Simulation summary

At the r²SCAN level, ScNi4As2 (P42/mnm, #136) shows an electron-phonon resistivity at 300 K along the direction of highest conductivity of 21.65 μΩ·cm. According to r²SCAN, Mg8Ru (I4/mmm, #139) has an electron-phonon resistivity at 300 K along the direction of highest conductivity of 11.21 μΩ·cm.